In<sub>2</sub>AsSb [P-4m2, No. 115] was studied in DFT-PBEsol, where its mean distance to the closest neighbouring atom equals 2.695 Å, its unit cell dimension a equals 4.447 Å, its unit-cell parameter c equals 6.287 Å and its ⟨d<sub>NN</sub>⟩ (In site, 4-fold coordination) equals 2.724 Å. cubic K2SnBr6 [Fm-3m] (on the lattice of K2SeBr6) was studied in DFT-PBE, where its mean distance to the closest neighbouring atom equals 2.891 Å and its ⟨d<sub>NN</sub>⟩ (Sn site, 6-fold coordination) equals 2.637 Å. A 2D form of tantalum diselenide (TaSe<sub>2</sub>) (+2% biaxial strain in its plane) was studied in DFT-PBEsol, where its mean distance to the closest neighbouring atom equals 2.603 Å, its separation of the outermost nuclei along the surface normal equals 3.297 Å, its shortest Se–neighbor distance in the first coordination shell equals 2.603 Å and its maximum first-shell bond length around selenium equals 2.603 Å. Th2Ag [I4/mcm] (on the lattice of Th2Cu) was studied in DFT-r2SCAN, where its mean distance to the closest neighbouring atom equals 3.030 Å and its ⟨d<sub>NN</sub>⟩ (Ag site, 10-fold coordination) equals 3.065 Å. 211 MAX phase Zr<sub>2</sub>AlC (+1% uniaxial strain along [0001], other dimensions held) was studied in DFT-r2SCAN, where its mean distance to the closest neighbouring atom equals 2.494 Å, its shortest Zr–neighbor distance in the first coordination shell equals 2.299 Å and its maximum first-shell bond length around zirconium equals 2.299 Å. CdAl<sub>4</sub>O<sub>7</sub> [C2/c, No. 15] (+2.4% uniaxial strain along [100], other dimensions held) was studied in DFT-r2SCAN, where its mean distance to the closest neighbouring atom equals 1.801 Å, its shortest Al–neighbor distance in the first coordination shell equals 1.738 Å and its maximum first-shell bond length around aluminum equals 1.817 Å. PbGeNAs [P3m1, No. 156] (on the lattice of PbTiNAs) was studied in DFT-PBE, where its mean distance to the closest neighbouring atom equals 2.269 Å and its ⟨d<sub>NN</sub>⟩ (Ge site, 3-fold coordination) equals 2.020 Å. SnCSi<sub>2</sub>O<sub>8</sub> [C2, No. 5] (-2.25% biaxial strain in the (001) plane, other dimensions held) was studied in DFT-PBE, where its mean distance to the closest neighbouring atom equals 1.565 Å, its shortest Si–neighbor distance in the first coordination shell equals 1.633 Å and its maximum first-shell bond length around silicon equals 1.656 Å. In<sub>2</sub>BAs<sub>3</sub> [P3m1, No. 156] (on the lattice of Ga2BAs3) was studied in DFT-PBEsol, where its mean distance to the closest neighbouring atom equals 2.241 Å and its ⟨d<sub>NN</sub>⟩ (In site, 4-fold coordination) equals 2.436 Å. Mn<sub>3</sub>CuZn<sub>4</sub> [Cmmm, No. 65] (+1.2% shear strain between [010] and [001]) was studied in DFT-PBEsol, where its mean distance to the closest neighbouring atom equals 2.565 Å, its shortest Cu–neighbor distance in the first coordination shell equals 2.549 Å and its maximum first-shell bond length around copper equals 2.747 Å. MoSi2-type Hf2Cu [I4/mmm] (+2.4% uniaxial strain along [001], other dimensions held) was studied in DFT-PBEsol, where its mean distance to the closest neighbouring atom equals 2.832 Å, its shortest Cu–neighbor distance in the first coordination shell equals 2.832 Å and its maximum first-shell bond length around copper equals 3.134 Å. Within DFT-PBE, TiCo<sub>2</sub>Pd [P4mm, No. 99] (on the lattice of MnCo2Pd) is found to have a mean distance to the closest neighbouring atom of 2.501 Å and a ⟨d<sub>NN</sub>⟩ (Ti site, 13-fold coordination) of 2.718 Å. A sheet of Tl2ClI (+3% biaxial strain in its plane) was studied in DFT-PBE, where its mean distance to the closest neighbouring atom equals 3.099 Å, its separation of the outermost nuclei along the surface normal equals 3.247 Å, its shortest Tl–neighbor distance in the first coordination shell equals 2.952 Å and its maximum first-shell bond length around thallium equals 3.536 Å. Within DFT-PBEsol, In<sub>3</sub>NTe<sub>3</sub> [P-62m, No. 189] (on the lattice of Sc3NTe3) is found to have a mean distance to the closest neighbouring atom of 2.461 Å and a d<sub>avg</sub> (In site to first-shell neighbours) of 2.108 Å. Within DFT-PBEsol, Ni<sub>5</sub>Ge<sub>3</sub> [C2/c, No. 15] (-3% biaxial strain in the (100) plane, other dimensions held) is found to have a mean distance to the closest neighbouring atom of 2.315 Å, a shortest Ge–neighbor distance in the first coordination shell of 2.280 Å and a maximum first-shell bond length around germanium of 2.606 Å. AgNiAsBr [R3m] (on the lattice of AgNiAsCl) was studied in DFT-PBE, where its mean distance to the closest neighbouring atom equals 2.469 Å and its ⟨d<sub>NN</sub>⟩ (Br site, 4-fold coordination) equals 2.552 Å. Within PBE+D3(BJ), Hf<sub>2</sub>ZrSe<sub>6</sub> [P-3m1, No. 164] (+2.4% biaxial strain in the (0001) plane, other dimensions held) is found to have a mean distance to the closest neighbouring atom of 2.693 Å, a shortest Hf–neighbor distance in the first coordination shell of 2.688 Å and a maximum first-shell bond length around hafnium of 2.688 Å. Within DFT-PBE, Ni<sub>2</sub>AlAs [Pmn2<sub>1</sub>, No. 31] (+1.6% biaxial strain in the (001) plane, other dimensions held) is found to have a mean distance to the closest neighbouring atom of 2.390 Å, a shortest Al–neighbor distance in the first coordination shell of 2.416 Å and a maximum first-shell bond length around aluminum of 2.871 Å. Within DFT (LDA), Re<sub>2</sub>MoO<sub>9</sub> [P4/mmm, No. 123] (+4.5% biaxial strain in the (110) plane, other dimensions held) is found to have a mean distance to the closest neighbouring atom of 1.918 Å, a shortest Mo–neighbor distance in the first coordination shell of 1.920 Å and a maximum first-shell bond length around molybdenum of 2.022 Å. Within DFT-PBEsol, HfZr<sub>3</sub>O<sub>8</sub> [P-4m2, No. 115] (+2.25% shear strain between [001] and [110]) is found to have a mean distance to the closest neighbouring atom of 2.070 Å, a shortest O–neighbor distance in the first coordination shell of 2.060 Å and a maximum first-shell bond length around oxygen of 2.076 Å. A 2D form of SnZrS<sub>4</sub> was studied in DFT-PBEsol, where its mean distance to the closest neighbouring atom equals 2.526 Å, its separation of the outermost nuclei along the surface normal equals 3.204 Å, its unit cell dimension a equals 3.633 Å, its b equals 12.67 Å and its ⟨d<sub>NN</sub>⟩ (Sn site, 6-fold coordination) equals 2.574 Å. zinc blende mercury selenide [F-43m, No. 216] (+2.4% biaxial strain in the (111) plane, other dimensions held) was studied in DFT-r2SCAN, where its mean distance to the closest neighbouring atom equals 2.712 Å, its shortest Hg–neighbor distance in the first coordination shell equals 2.712 Å and its maximum first-shell bond length around mercury equals 2.724 Å. spinel CuCr<sub>2</sub>Se<sub>4</sub> (+1.6% uniaxial strain along [001], other dimensions held) was studied in DFT-PBEsol, where its mean distance to the closest neighbouring atom equals 2.397 Å, its shortest Cu–neighbor distance in the first coordination shell equals 2.360 Å and its maximum first-shell bond length around copper equals 2.360 Å. Within DFT-PBE, TaNbO<sub>5</sub> [Pmm2, No. 25] (+2% biaxial strain in the (100) plane, other dimensions held) is found to have a mean distance to the closest neighbouring atom of 1.887 Å, a shortest Nb–neighbor distance in the first coordination shell of 1.783 Å and a maximum first-shell bond length around niobium of 2.282 Å. Within DFT-r2SCAN, a 2D form of niobium ditelluride (NbTe<sub>2</sub>) is found to have a mean distance to the closest neighbouring atom of 2.811 Å, a separation of the outermost nuclei along the surface normal of 3.637 Å, a unit cell dimension a of 3.712 Å and a ⟨d<sub>NN</sub>⟩ (Te site, 3-fold coordination) of 2.811 Å. FeCoSn<sub>2</sub> [P6/mmm, No. 191] (+3.6% biaxial strain in the (0001) plane, other dimensions held) was studied in DFT-PBE, where its mean distance to the closest neighbouring atom equals 2.675 Å, its shortest Fe–neighbor distance in the first coordination shell equals 2.738 Å and its maximum first-shell bond length around iron equals 2.753 Å. PtPdNi2Si4 [Pm] (+2.4% biaxial strain in the (100) plane, other dimensions held) was studied in DFT-PBEsol, where its mean distance to the closest neighbouring atom equals 2.358 Å, its shortest Pt–neighbor distance in the first coordination shell equals 2.419 Å and its maximum first-shell bond length around platinum equals 2.917 Å. Within DFT-PBEsol, a 2D form of PbSnO<sub>2</sub> (-0.75% uniaxial strain along a shortest lattice vector) is found to have a mean distance to the closest neighbouring atom of 2.251 Å, a separation of the outermost nuclei along the surface normal of 2.382 Å, a shortest O–neighbor distance in the first coordination shell of 2.235 Å, a maximum first-shell bond length around oxygen of 2.298 Å and an in-plane strain perpendicular to the loading direction of 0.776 %. SiGe [P-6m2, No. 187] (+2% uniaxial strain along [11-20], other dimensions held) was studied in DFT-PBEsol, where its mean distance to the closest neighbouring atom equals 2.387 Å, its shortest Si–neighbor distance in the first coordination shell equals 2.370 Å and its maximum first-shell bond length around silicon equals 2.417 Å. Within DFT-PBE, Hf<sub>2</sub>Zr<sub>2</sub>CN<sub>3</sub> [R-3m, No. 166] (+3% biaxial strain in the (0001) plane, other dimensions held) is found to have a mean distance to the closest neighbouring atom of 2.313 Å, a shortest C–neighbor distance in the first coordination shell of 2.337 Å and a maximum first-shell bond length around carbon of 2.337 Å. Within rev-vdW-DF2, WMoSSe<sub>3</sub> [P3m1, No. 156] (+4.5% shear strain between [1-100] and [11-20]) is found to have a mean distance to the closest neighbouring atom of 2.484 Å, a shortest S–neighbor distance in the first coordination shell of 2.413 Å and a maximum first-shell bond length around sulfur of 2.447 Å. MgZn3S4 [P-43m] (-1.5% biaxial strain in the (111) plane, other dimensions held) was studied in DFT-PBE, where its mean distance to the closest neighbouring atom equals 2.351 Å, its shortest Zn–neighbor distance in the first coordination shell equals 2.341 Å and its maximum first-shell bond length around zinc equals 2.349 Å.